Computed values

r2SCAN+rVV10 predicts that a shorted capacitor of tetragonal (P4mm) KNbO3 (001) between Co-ended CoAl(001) electrodes (16 cation planes thick, ending in NbO2 below and KO above, CsCl-type CoAl strained to fit the film, abrupt single-domain model, polarized toward the top interface, reached by spontaneous reversal from the opposite polarity) (remark: the same calculation in HSE06 missed its lab check; sensitive to the k-mesh; carriers spilled into the film in r2SCAN+rVV10, so barriers and fields reflect a pinned band edge, not the interface) has an electron injection barrier at the electrode from which the polarization points away of 0.40 eV, an electron barrier Φ$_e$ at the interface with positive bound polarization charge of -0.16 eV, a depth of the valence-band maximum below the electrode Fermi level (P away from the interface) of 1.58 eV and a Schottky barrier for holes Φ$_{Bp}$ (P toward the contact) of 2.13 eV.
LAK with a full core hole on r2SCAN geometries predicts that an O atom (neighbours Ga at 2.09 Å (which has 5 O), In at 2.18 Å (5 O), In at 2.18 Å (6 O), Zn at 2.29 Å (4 O), In at 2.29 Å (6 O)) in amorphous phase of In-Ga-Zn-O with 3:1:1 cation stoichiometry (quenched sample no. 7, free of defects, convolved with a 1 eV broadening function, energies calibrated on the observed peak of ZnO) (remark: not checked against measurements; a learned potential made the glass) has a maximum cross-section σ$_{max}$ of the 1st of 4 O K-edge absorption peaks of 1.10 Mb, a peak absorption cross section at the oxygen K edge (2nd peak out of 4) of 0.69 Mb, a σ$_{peak}$ (O K-edge XAS, peak 3 of 4) of 0.58 Mb and an O K-edge XAS peak cross-section (peak 4 of 4) of 0.49 Mb.